Computed values

r2SCAN gives CdGa6GeAs8 (F-43m) (temperature: 300, doping: 20) a complexity factor with 10²⁰ electrons per cm³ at 300 K of 1.5 and a complexity factor with 10²⁰ holes per cm³ at 300 K of 2.2.